Computed values

Crystal; Space group; Functional; Electronic DOS at the Fermi energy [per eV per atom]
Bi2Ge3S6; R3m; r2SCAN+rVV10; 0.16
Ca2Cu2Ga; Immm; r²SCAN; 0.42
TaNi5Zn2; I4/mmm; r²SCAN; 0.32
CaNb4Se8; C2/m; r²SCAN; 0.058
Y2NiGa7; P4mm; r²SCAN; 0.24
Sc2CuSe; Cmcm; r²SCAN; 0.53
Y6AlSe3S2; C2/m; r²SCAN; 0.40
Ca3Zn9Ge2; Immm; r²SCAN; 0.37
Sc12Fe6Al; Im-3; r²SCAN; 0.90
Cr3Mn2Ga2; R-3m; r²SCAN; 0.44
MgNi2Ga2; P4/mbm; r²SCAN; 0.29
Pd13Zn2; P-1; r²SCAN; 1.15